| formula | symmetry | method | intensity reflection coefficient at 450 nm [%] | intensity reflection coefficient at 550 nm [%] | intensity reflection coefficient at 633 nm [%] | intensity reflection coefficient at 650 nm [%] |
|---|---|---|---|---|---|---|
| CoTi<sub>5</sub> | No. 63 | DFT-r2SCAN | 55 | 53 | 58 | 59 |
| InPt<sub>3</sub>Na<sub>2</sub> | No. 166 | DFT-r2SCAN | 54 | 59 | 58 | 59 |